First-principles data

With PBEsol at r2SCAN's lattice, we obtain for O on F's site next to interstitial F in CaF2 [Fm-3m] (charge -1, C3v symmetry) a length of the defect's O-F bond of 2.096 angstrom.